Compound  Symmetry  Theory  Mean distance from Ta to its 12 nearest neighbours [Å]
orthorhombic Al6 Nb1 Pt3 Ta2  Cmmm, orthorhombic  DFT (r2SCAN)  2.875